First-principles data

| compound | symmetry | functional | magnetic moment per atom [μB per atom] |
|---|---|---|---|
| Cs3OI | #194 | r2SCAN | 0.00 |
| La8CdSn5 | #82 | r2SCAN+rVV10 | 0.00 |
| CaMnGe | P4/nmm | r2SCAN | 0.00 |
| Cu11Mn13O32 | #12 | r2SCAN+U | 0.68 |
| LaPdAu | #63 | r2SCAN | 0.00 |
| CsTa(PO4)2 | C2/m | r2SCAN+rVV10 | 0.00 |
| CaRu3O12 | #9 | r2SCAN | 0.12 |
| ScInS3 | #36 | HSE06+D3 | 0.00 |